First-principles data

[r2SCAN meta-GGA] Ti substituting for W at the (211) twin boundary in C11b WSi2, substituting for W 1.6 Å from the boundary plane, one solute atom per 0.85 nm² (remark: not checked against measurements): energy of the segregated solute minus that of the solute on a substitutional site in bulk WSi2 = -0.10 eV